LC-ωPBE-D3(BJ)/SMD//B3LYP-D4 with no outer waters predicts that the aqueous equilibrium [Ru(H2O)6]³⁺ + P2O7⁴⁻ ⇌ [Ru(P2O7)(H2O)4]⁻ + 2 H2O (ligand, in any protonation state: pyrophosphate) (remark: the same calculation in ωB97M-V/SMD missed its lab check; the method's mean absolute error on like measurements is 8.8 log units) has a log K for binding at 25 °C of 49.3.
DD-RSH-CAM predicts that a Mg interstitial (Mg_i) in wurtzite ZnO in P63mc (remark: a further charge may be stable; a lower state may be missing; this method missed its lab check) has a most positive stable charge state of 2 e and a lowest stable net charge of 0.00 e.
DD-PBE0 predicts that Cl on O's site in amorphous In-Ga-Zn oxide (In:Ga:Zn = 5:1:6) (at an O site originally bonded to Ga at 1.82 Å, In at 2.13 Å, In at 2.19 Å, Fermi level at the conduction band minimum, against ½Cl2 and ½O2) (remark: a learned potential made the glass; not checked against measurements; one site in one model) has an E^f (q = +1) of 1.71 eV and an E^f (q = -1) of 4.11 eV.
transition-state theory on r2SCAN+rVV10 gives tetrakis(dimethylamido)hafnium adsorbed on a full inhibitor layer of 1,3-dimethylimidazol-2-ylidene (bound by IMe → C5H7N2* + ½ H2; 3.4 per nm²), less one molecule per cell, on clean Cu(111) (1.48 nm² surface unit cell) (remark: not checked against measurements; with estimated vibrations) an activation energy for molecular desorption from the Arrhenius equation at 250 °C of 0.97 eV, a log10 A (s⁻¹), molecular desorption, 250 °C of 19.1, a log10 of the molecular desorption rate constant in s⁻¹ at 150 °C of 7.5, a log10 of the molecular desorption rate constant in s⁻¹ at 250 °C of 9.8 and a log10 of the molecular desorption rate constant in s⁻¹ at 350 °C of 11.2.
r2SCAN+rVV10//rev-vdW-DF2 predicts that Ti(C6H6)2(ads) on Al3Ti(110) with Al termination (remark: the same calculation in rev-vdW-DF2 missed its lab check) has an Ead (negative = bound) of -0.80 eV and a formation energy relative to Ti(s), CH4(g) and H2(g) of 13.52 eV.
r2SCAN meta-GGA gives wz-Al0.75Sc0.25N with a cation-site Y concentration of 8.33% (ε = -1% (biaxial), (0001) film, Al32Sc12Y4N48 SQS supercell, collective wurtzite-to-wurtzite inversion via the layered-hexagonal geometry) (remark: the same calculation in r2SCAN+rVV10 missed its lab check; real films switch at far lower fields) a homogeneous-switching coercive field from the path's steepest slope, forward of 29.9 MV/cm and a backward intrinsic coercive field (maximum-slope estimate from the switching path) of 28.7 MV/cm.
PBEsol on r2SCAN+rVV10 geometries gives a (001) superlattice of perovskite SrTiO3 and LaAlO3 (2 and 2 cation planes in turn, stress-free, space group P4bm, pseudocubic axes a ≤ b) (remark: not checked against measurements) an average BEC of O along a of -2.80 e, an average Z*bb(O) of -2.80 e and a mean Born effective charge Z*cc of O of -2.65 e.
r2SCAN+rVV10 on rescaled rev-vdW-DF2 geometries predicts that substitutional Ru at the W site 1.2 Å below the Si-terminated (112) surface of tetragonal WSi2 (remark: the same calculation in rev-vdW-DF2 missed its lab check on pure metals) has a substitution energy E_sub (Ru on the W site, elemental solid reference states) of -0.79 eV and an E_seg (vs. equivalent site 5.1 Å deep, negative when this site is preferred) of -0.39 eV.
B2GP-PLYP-D3(BJ)//ωB97X-D3(BJ) predicts that bond scission in a free Si2H5(NiPr2) molecule to form NiPr2 and Si2H5 (parent molecule: (diisopropylamino)disilane) (remark: not checked against measurements) has a BDE at 0 K of 3.62 eV.
rev-vdW-DF2 gives atomic Cl on the Al-terminated Al3Ta(110) surface (1.4 Cl atoms/nm², most stable site) a maximum atomic displacement d_max in the host of 0.09 Å and an elastic energy of the host crystal of 0.06 eV.
rev-vdW-DF2 predicts that the reaction SiH2N(CH3)2* → N(CH3)2* + SiH2* on Si-terminated PtSi(011) (axes b < a < c) has a stretched N-Si bond length in the TS geometry (bond breaking) of 2.56 Å, an abs(ν_imag) at the TS, rigid slab of 182 cm^-1, a net Bader charge of the adsorbate at the transition state of -0.05 e and a ΔZPE‡ (forward) of -0.07 eV.
r2SCAN meta-GGA predicts that an In atom (bonded to 5 O and 1 H; to 6 O without the defect; 2.19 Å from the defect) at interstitial H (charge -1; as H on metal; nearest metals In at 1.9 Å, In at 2.2 Å, Ga at 2.6 Å, Ga at 2.6 Å and Zn at 2.8 Å) in non-crystalline InGaZnO4 (remark: not checked against measurements; a learned potential made the glass; usually not the lowest form at this charge; without the cell's charged background, about 0.2 eV higher per unit of positive charge; with the core hole its sign may differ) has an In 1s binding energy shift in the initial-state approximation, relative to the In mean in the pristine film of 0.16 eV and a defect-induced initial-state shift in the In 1s binding energy of the same atom of 0.14 eV.
DFT-LDA gives wz-AlN with a cation-site Sc concentration of 33.3% ((0001) monodomain film, in-plane biaxial strain -2%, a single quasi-random Al32Sc16N48 configuration) (remark: not checked against measurements) a d33,f (clamped film, out-of-plane) of 8.30 pm/V.
r2SCAN+rVV10 predicts that the reaction Ta(NMe2)5 → Ta(NMe2)4* + NMe2* (with further changes of bonds; Ta(NMe2)5 = pentakis(dimethylamido)tantalum) on Cu2O(100) with 5.6×10¹⁴ cm⁻² bridging OH (copper native oxide model) (1.43 nm² surface unit cell) (remark: this method missed its lab check on barriers; the saddle may be that of another motion) has an activation energy Ea referenced to the adsorbed state of 0.62 eV and a transition-state level, with the zero of energy at the separated reactants of -0.61 eV.
rev-vdW-DF2//r2SCAN+rVV10 gives (1-ethyl-1,4-cyclohexadiene)(ethylbenzene)ruthenium adsorbed on a full inhibitor layer of bis(dimethylamino)dimethylsilane (bound by SiMe2(NMe2)2 + H* → SiC4H12N* + C2H7N; 0.7 per nm²) on methylated amorphous SiO2 (a model of SiOCH), with 2.8 Si-CH3 and 1.4 OH per nm² (1.45 nm² cell) (remark: not checked against measurements; one patch of a glass that a learned potential made; the slab may have a lower form) a molecular adsorption energy, E(surface + molecule) − E(surface) − E(molecule) of -0.65 eV.
RPBE//rev-vdW-DF2 predicts that CHNC(CH3)NC(ads) → CH3C(N)NC(ads) + CH(ads) on Ir(111) has an activation energy from the adsorbed reactant of 1.45 eV.
r2SCAN with HSE06 band edges predicts that a Ta interstitial (Ta_i) in zinc-blende BN (remark: a lower state may be missing; not converged with the cell's size; an unsure finite-size correction; a charge may not be stable) has a zero-phonon transition energy for electron capture by the q = +2 defect of 3.77 eV, a reorganization energy for electron capture by the q = +2 defect of 1.52 eV, an average phonon energy for electron capture in charge state +2 of 58 meV, a lower bound on the Huang–Rhys factor S for electron capture in charge state +2 of 26.2, a classical barrier for electron capture by multiphonon emission at a center of charge +2 of 0.83 eV and an emission bandwidth at 300 K for electron capture by a center of charge +2 of 0.78 eV.
LAK + Landauer transport predicts that B substituting for Si at the Σ3 (112)[1-10] symmetric tilt grain boundary in fluorite CoSi2 (2.89 solute atoms per nm²) (remark: the same calculation in r2SCAN missed its lab check on pure metals' clean boundaries; may not be converged) has an excess specific resistance relative to the clean boundary of 0.16 fΩ m², an AR of 1.97 fΩ m², a mean electron reflection probability of 61.3 % and an areal Landauer conductance of 0.3118 ×10¹⁵ S/m².
HSE06 on r2SCAN geometries predicts that an O atom (neighbours Ga at 1.90 Å (which has 4 O), Ga at 1.91 Å (3 O), Ga at 1.94 Å (4 O); 2.68 Å from the defect) at an O vacancy holding one H (charge 0; as H on metal; the missing O was bonded to 2 Ga and 1 Zn; nearest metals Zn at 1.9 Å, Ga at 2.0 Å, Ga at 2.5 Å, Ga at 2.7 Å and Ga at 3.2 Å) in amorphous gallium zinc oxide with an atomic Ga:Zn ratio of 2:1 (remark: a learned potential made the glass; this form is never the stable one in HSE06) has a local s spin magnetization inside the PAW sphere of 0.008 electrons and a np↑ − np↓ within the atomic PAW sphere of 0.067 electrons.
ωB97M-V//ωB97X-D3(BJ) predicts that the gas-phase dissociation TaMe → Ta + CH3 (remark: not checked against measurements; an atom's spin-orbit lowering may be too small) has a BDE at 0 K of 2.47 eV.
B3LYP-D4/C-PCM predicts that the aqueous oxidation of the Ge-H bond of GeH2(GeH3)-H (a cluster model of germanium) by peracetic acid (3 further explicit waters, etchant at 1 mol/L, one-step oxidation) (remark: this method missed its lab check; B3LYP-D4 and ωB97M-V disagree, so the saddle may be misplaced; ωB97M-V's barriers for Ge and SiGe are far above those from measured etch rates) has a Gibbs energy change at 25 °C on going from the structure at the foot of the ωB97M-V barrier to the one at its top of 90.3 kJ/mol.
PBEsol (partly with r2SCAN force constants) + T-matrix and Boltzmann transport gives a Mo atom occupying a C lattice site (Mo_C) in 4H-SiC (4H, C(h) site, q = +2, Mo off-site in an interstitial-vacancy-like geometry, no phonon-carrier scattering, n_def = 1e20 cm⁻³) (remark: the same calculation in r2SCAN missed its lab check on dopants that give free carriers; from a small supercell, whose images affect the defect strongly) a mean phonon-defect scattering rate τ⁻¹ at 2 THz from the mass perturbation VM alone of 0.92 ns⁻¹, a mean phonon-defect scattering rate τ⁻¹ at 3 THz from the mass perturbation VM alone of 6.8 ns⁻¹, a mean phonon-defect scattering rate τ⁻¹ at 4 THz from the mass perturbation VM alone of 42 ns⁻¹, a mean phonon-defect scattering rate τ⁻¹ at 6 THz from the mass perturbation VM alone of 300 ns⁻¹, a mean phonon-defect scattering rate τ⁻¹ at 8 THz from the mass perturbation VM alone of 77 ns⁻¹ and a mean phonon-defect scattering rate τ⁻¹ at 12 THz from the mass perturbation VM alone of 77 ns⁻¹.
r2SCAN meta-GGA predicts that an O atom (bonded to 2 In and 2 Zn; 3.42 Å from the defect) at an O vacancy holding one H (charge -1; as H on metal; the missing O was bonded to 1 In and 3 Zn; nearest metals Zn at 1.5 Å, Zn at 2.0 Å, Zn at 2.1 Å, In at 2.1 Å and In at 3.5 Å) in amorphous indium zinc oxide with an atomic In:Zn ratio of 1:3 (remark: such values missed their lab check; a learned potential made the glass; it may ionize in a larger cell; metals trap two of the electrons, and in HSE06 such forms are almost never as stable as charge +1) has a C_Q (e²qQ/h) of ¹⁷O of 1.56 MHz and a η (EFG) of 0.85.
CCSD(T)//ωB97X-D3(BJ) predicts that gaseous CHI (name: iodomethylene) (remark: a ground state's spin is unsure; spin-contaminated) has an IP_vert of 8.91 eV and an adiabatic ionization energy of 8.52 eV.
r2SCAN+rVV10//rev-vdW-DF2 predicts that H2O* dissociation to OH* and H* on the Mo(110) surface at a Cp precoverage of 2.3 nm⁻² (1.75 nm² surface supercell) (remark: not checked against measurements) has a reaction energy relative to isolated adsorbed species, without coadsorbate interactions of -1.56 eV.
ωB97M-V//ωB97X-D3(BJ) predicts that the gas-phase dissociation GeMe2F2 → GeMeF2 + CH3 (remark: not checked against measurements) has a BDE at 0 K of 3.49 eV.
HSE06 on r2SCAN geometries gives Cu_i migration in HfB2 in P6/mmm (remark: not checked against measurements; a hybrid on so coarse a k-mesh is unreliable in a metal) an activation energy for migration within the (001) plane of 2.80 eV.
ωB97M-V//r2SCAN+rVV10 predicts that SiHMe3 adsorbed on fluorinated monoclinic ZrO2(-111), with 18.0 F per nm² (molecular adsorption, coverage 0.75 nm⁻²) (remark: not checked against measurements; the surface is metastable, as it has a lower form; a bond of the surface opens) has an energy of adsorption, negative when adsorption is favorable of -0.83 eV.
r2SCAN+rVV10 gives the reaction Si-CH3 + H2 → Si-H + CH4 of one molecule with one Si-CH3 bond in methylated silica glass (SiCOH) with equal numbers of methyl groups and Si atoms (simulation cell Si22C22O33H66) (post-reaction structure, single representative site, starting from Si-C length 1.84 Å, attacked Si coordination 3 O + 1 C, leaving C coordination 3 H + 1 Si, angles at C of 110, 111 and 113 deg to the bond) (remark: the glass is a bond-switching model) a net charge on the attacked Si by Bader partitioning of 3.13 e and a Bader charge on the attacking H atom of the molecule of -0.68 e.
scalar-relativistic r2SCAN gives a free pair of neutral iron and tungsten atoms (spin-polarized (unrestricted), lowest state found) a ⟨S²⟩(R = 1.3 Å) of 2.01, a ⟨S²⟩(R = 1.4 Å) of 2.01, a ⟨S²⟩(R = 1.5 Å) of 2.02, a ⟨S²⟩(R = 1.6 Å) of 2.03, a ⟨S²⟩(R = 1.8 Å) of 2.88 and a ⟨S²⟩(R = 2 Å) of 3.71.
B2GP-PLYP-D3(BJ)//ωB97X-D3(BJ) predicts that HfF2Cl⁻ formation by electron attachment to gas-phase HfF3Cl with loss of a neutral fluorine atom (remark: not checked against measurements) has a thermodynamic threshold energy at 0 K of 5.62 eV.
ωB97M-V//PBE0-D3(BJ) gives the gas-phase reaction SnF4(PMe3) → SnF4 + PMe3 (remark: not checked against measurements) a BDE at 298 K of 129.9 kJ/mol, a reaction Gibbs free energy at 298 K and 1 bar of 85 kJ/mol, a reaction Gibbs free energy at 500 K and 1 bar of 52 kJ/mol and a reaction Gibbs free energy at 700 K and 1 bar of 18 kJ/mol.